First-principles data

With r2SCAN, we obtain for L21 ErAg₂In an average QTAIM charge of Er of 1.58 e, an average QTAIM charge of Ag of -0.75 e and an average QTAIM charge of In of -0.08 e.
With r2SCAN, we obtain for ordered BaIn₃.₅Ga₀.₅ [P4̄m2, No. 115] an average QTAIM charge of Ba of 1.27 e, an average QTAIM charge of In of -0.31 e and an average QTAIM charge of Ga of -0.36 e.
Calculations on AgZrTiS₄ [Imm2, No. 44] with r2SCAN yield an average QTAIM charge of Ag of 0.49 e, an average QTAIM charge of Zr of 2.17 e, an average QTAIM charge of Ti of 1.76 e and an average QTAIM charge of S of -1.10 e.
With r2SCAN+rVV10, we obtain for Rb₄BiH [Cmcm, No. 63] an average QTAIM charge of Rb of 0.69 e, an average QTAIM charge of Bi of -1.99 e and an average QTAIM charge of H of -0.77 e.
With r2SCAN, we obtain for Hf₂In₅ [P4/mbm, No. 127] an average QTAIM charge of Hf of 1.00 e and an average QTAIM charge of In of -0.40 e.
Calculations on Ba8Ni6N7 [C2/c] with r2SCAN yield an average QTAIM charge of Ba of 1.28 e, an average QTAIM charge of Ni of 0.05 e and an average QTAIM charge of N of -1.51 e.
With r2SCAN, we obtain for SrMg₂Si₂ [I4/mmm, No. 139] an average QTAIM charge of Sr of 1.37 e, an average QTAIM charge of Mg of 1.51 e and an average QTAIM charge of Si of -2.19 e.
With r2SCAN, we obtain for Ca₂Pd₄ZnSb₃ [P4̄m2, No. 115] an average QTAIM charge of Ca of 1.46 e, an average QTAIM charge of Pd of -0.73 e, an average QTAIM charge of Zn of 0.30 e and an average QTAIM charge of Sb of -0.10 e.
Calculations on CsCeAuTe₃ [Cmcm, No. 63] with r2SCAN+rVV10 yield an average QTAIM charge of Cs of 0.77 e, an average QTAIM charge of Ce of 1.68 e, an average QTAIM charge of Au of -0.39 e and an average QTAIM charge of Te of -0.69 e.
With r2SCAN, we obtain for Y₂RhIr [P4/mmm, No. 123] an average QTAIM charge of Y of 1.66 e, an average QTAIM charge of Rh of -1.52 e and an average QTAIM charge of Ir of -1.79 e.
Calculations on Au2InSb [Amm2] with r2SCAN yield an average QTAIM charge of Au of -0.63 e, an average QTAIM charge of In of 0.77 e and an average QTAIM charge of Sb of 0.50 e.
With r2SCAN+rVV10, we obtain for C₂₄H₂₀FeN₁₀O₂ [P1̄, No. 2] an average QTAIM charge of Fe of 1.60 e, an average QTAIM charge of C of 0.47 e, an average QTAIM charge of O of -1.29 e, an average QTAIM charge of N of -1.41 e and an average QTAIM charge of H of 0.19 e.